Calculated properties

Crystal	Space group	Case	Method	Remark	Result	experiment
Cs2K3AuO2Te	P-4m2, no. 115	on the lattice of K3Rb2AuO2Te	GGA-PBEsol	-	average electron effective mass 1.09 m₀	-
MnNi2Al3	P4/mmm, no. 123	-	HSE06	not the ground state; doubtful	volume 12.8 Å³/atom	-
FeCuSi	Cmcm, no. 63	-	HSE06	-	mean density of states in a window of roughly ±0.4 eV centred on EF 0.235 states/eV per atom; largest atomic spin magnetic moment 2.652 Bohr magnetons	-
disodium acetylide (NaC)	I41/acd, no. 142	-	GGA-PBEsol	-	E_f 0.29 eV per atom	formation enthalpy 17.2 kJ/mol for Na2C2
Ca2Zr3O8	C2/m, no. 12	-	HSE06	-	calculated E_gap 5.41 eV	-
ZrTi2N3	I4/mmm, no. 139	-0.75% uniaxial strain along [110]	GGA-PBEsol	-	calculated E_gap 0.00 eV	-
BaEuIrZn6	P3m1, no. 156	-	r²SCAN	without LO-TO splitting	top zone-centre optical mode 182 1/cm	-
TlPtF3	Pm-3m, no. 221	-	BLYP	-	E_f -1.34 eV per atom	-